formula & system & functional & remark & result \\
\hline
clean Ru(0001) & H2 adsorbed on a full inhibitor layer of aniline (bound by aniline → C6H6N* + ½ H2; 1.9 per nm²), 1.57 nm² surface unit cell, gas-phase pressure of 10 Pa & transition-state theory on r2SCAN+rVV10 & this method missed its lab check on layers' densities and losses & base-10 logarithm of the equilibrium fractional coverage of the intact adsorbate at 250 °C, without reactions -5.2 \\
clean W(110) & tetrakis(dimethylamido)hafnium adsorbed on a full inhibitor layer of 1-hexyne (bound by BuCCH → C6H9* + ½ H2; 5.4 per nm²), less one molecule per cell,, 1.48 nm² surface unit cell, gas-phase pressure of 10 Pa & transition-state theory on optB88-vdW//r2SCAN+rVV10 & not checked against measurements; with estimated vibrations & base-10 logarithm of the equilibrium fractional coverage of the intact adsorbate at 250 °C, without reactions -8.8 \\
amorphous SiO2 with a methylated surface, used as a model of SiOCH, having 2.8 Si-CH3 and 1.4 OH per square nanometer & tricarbonyl(trimethylenemethane)ruthenium adsorbed on a full inhibitor layer of acetic acid (bound by AcOH + OH* → C2H3O2* + H2O; 0.7 per nm²), 1.45 nm² surface unit cell, gas-phase pressure of 10 Pa & transition-state theory on r2SCAN+rVV10 & not checked against measurements; one patch of a glass that a learned potential made; the slab may have a lower form; with estimated vibrations & base-10 logarithm of the equilibrium fractional coverage of the intact adsorbate at 250 °C, without reactions -9.4 \\
Si(100)-2×1:Cl, with a single Cl on every dimer atom & aniline adsorbed, 1.18 nm² surface unit cell, gas-phase pressure of 10 Pa & transition-state theory on HSE06-D3(BJ)//r2SCAN+rVV10 & not checked against measurements & base-10 logarithm of the equilibrium fractional coverage of the intact adsorbate at 250 °C, without reactions -9.0 \\
β-Si3N4(0001) functionalized with Si-H (6.0 nm⁻²) and NH (6.0 nm⁻²) & aniline adsorbed, 1.50 nm² surface unit cell, gas-phase pressure of 10 Pa & transition-state theory on HSE06-D3(BJ)//r2SCAN+rVV10 & not checked against measurements & base-10 logarithm of the equilibrium fractional coverage of the intact adsorbate at 250 °C, without reactions -6.4 \\
Cu2O(100) with 5.6 bridging OH per nm² (a model of copper's native oxide), carrying the product of RuCp2 → C10H9Ru* + H* (by C-H scission, and then H2O leaves to the gas, taking the surface's OH with it) & H2 adsorbed, 1.43 nm² surface unit cell, gas-phase pressure of 10 Pa & transition-state theory on optB88-vdW//r2SCAN+rVV10 & not checked against measurements; the precursor's own reaction is doubtful & base-10 logarithm of the equilibrium fractional coverage of the intact adsorbate at 250 °C, without reactions -7.2 \\
amorphous Al2O3 with 7.2 OH per nm² & iodoethane adsorbed, 1.11 nm² cell, gas at 10 Pa & transition-state theory on rev-vdW-DF2//r2SCAN+rVV10 & not checked against measurements; one patch of a glass that a learned potential made; the slab has a lower form & base-10 logarithm of the equilibrium fractional coverage of the intact adsorbate at 250 °C, without reactions -7.5 \\
pristine TiN(100) & WF6 adsorbed on a full inhibitor layer of butanethiol (bound by BuSH → C4H9S* + ½ H2; 5.6 per nm²), 1.78 nm² surface unit cell, gas-phase pressure of 10 Pa & transition-state theory on r2SCAN+rVV10 & not checked against measurements; its electronic state is in doubt; the reference layer relaxed to a lower form; with estimated vibrations & base-10 logarithm of the equilibrium fractional coverage of the intact adsorbate at 400 °C, without reactions -8.9 \\
clean Cu(111) & bis(cyclopentadienyl)cobalt adsorbed on a full inhibitor layer of acetic acid (bound by AcOH → C2H3O2* + ½ H2; 6.7 per nm²), 1.48 nm² surface unit cell, gas-phase pressure of 10 Pa & transition-state theory on rev-vdW-DF2//r2SCAN+rVV10 & not checked against measurements; with estimated vibrations & base-10 logarithm of the equilibrium fractional coverage of the intact adsorbate at 250 °C, without reactions -9.1 \\
OH-terminated amorphous Ta2O5 (4.7 OH nm⁻²) & MoO2Cl2 adsorbed, 1.27 nm² surface unit cell, gas-phase pressure of 10 Pa & transition-state theory on rev-vdW-DF2//r2SCAN+rVV10 & not checked against measurements; includes a surface proton's move; one patch of a glass that a learned potential made; the slab has a lower form & base-10 logarithm of the equilibrium fractional coverage of the intact adsorbate at 250 °C, without reactions -0.5 \\
OH-terminated amorphous InGaZnO4 (6.9 OH nm⁻²) & HfCl4 adsorbed on a full inhibitor layer of (dimethylamino)trimethylsilane (bound by SiMe3(NMe2) + H* → SiC3H9* + C2H7N; 3.4 per nm²), less one molecule per cell,, 1.16 nm² surface unit cell, gas-phase pressure of 10 Pa & transition-state theory on r2SCAN+rVV10 & not checked against measurements; it binds more strongly between the inhibitors; one patch of a glass that a learned potential made; the slab has a lower form; with estimated vibrations & base-10 logarithm of the equilibrium fractional coverage of the intact adsorbate at 250 °C, without reactions -8.6 \\
hydroxylated m-ZrO2(-111) slab carrying 4.5 bridging OH per nm² & tetrakis(dimethylamido)zirconium adsorbed on a full inhibitor layer of (dimethylamino)trimethylsilane (bound by SiMe3(NMe2) + H* → SiC3H9* + C2H7N; 3.0 per nm²), less one molecule per cell,, 1.33 nm² surface unit cell, gas-phase pressure of 10 Pa & transition-state theory on rev-vdW-DF2//r2SCAN+rVV10 & not checked against measurements; with estimated vibrations & base-10 logarithm of the equilibrium fractional coverage of the intact adsorbate at 250 °C, without reactions -12.9 \\
clean Pt(111) & tricarbonyl(trimethylenemethane)ruthenium adsorbed on a full inhibitor layer of bis(dimethylamino)dimethylsilane (bound by SiMe2(NMe2)2 → SiC6H17N2* + ½ H2; 1.2 per nm²), 1.67 nm² surface unit cell, gas-phase pressure of 10 Pa & transition-state theory on optB88-vdW//r2SCAN+rVV10 & not checked against measurements; with estimated vibrations & base-10 logarithm of the equilibrium fractional coverage of the intact adsorbate at 250 °C, without reactions 0.0 \\
bare C54 TiSi2(001) surface & MoCl5 adsorbed on a full inhibitor layer of acetylacetone (enol) (bound by Hacac → C5H7O2* + H*; 2.6 per nm²), 1.57 nm² surface unit cell, gas-phase pressure of 10 Pa & transition-state theory on r2SCAN+rVV10 & not checked against measurements; each molecule is taken to wait as the bound ion; the adsorbed precursor is ionized, so this holds only at about one per cell; the slab has a lower form; with estimated vibrations & base-10 logarithm of the equilibrium fractional coverage of the intact adsorbate at 400 °C, without reactions 0.0 \\
clean Mo(110) & HfCl4 adsorbed on a full inhibitor layer of pyridine (bound by pyridine → C5H4N* + ½ H2; 4.6 per nm²), 1.54 nm² surface unit cell, gas-phase pressure of 10 Pa & transition-state theory on r2SCAN+rVV10 & not checked against measurements; with estimated vibrations & base-10 logarithm of the equilibrium fractional coverage of the intact adsorbate at 250 °C, without reactions -9.4 \\
Ge(100)-2×1:H, with a single H on every dimer atom & PH3 adsorbed, 1.28 nm² surface unit cell, gas-phase pressure of 10 Pa & transition-state theory on r2SCAN+rVV10 & not checked against measurements & base-10 logarithm of the equilibrium fractional coverage of the intact adsorbate at 250 °C, without reactions -8.6 \\